First-principles data

Compound	Symmetry	Functional	λ at the reflectance dip [nm]	R_min at the reflectivity dip [%]
Ag5AsSe6	#12	r²SCAN	600	28
As2BiPd	#12	r²SCAN	650	55
Nb6SbTa5	#71	r²SCAN	430	47
ZrTi2Ga	P4/mmm	r²SCAN	390	47
AgBa2IrZn6	#225	r²SCAN	570	41
Sc3Ni2	R-3	r²SCAN	440	49
La5Mg	#123	r²SCAN	530	62
Cu4LaZn2	#139	r²SCAN	510	53